Computed values

PBE+D3(BJ) predicts that a 2D form of ZrCl (space group No. 166) (number of layers: 1) has a work function of 3.83 eV.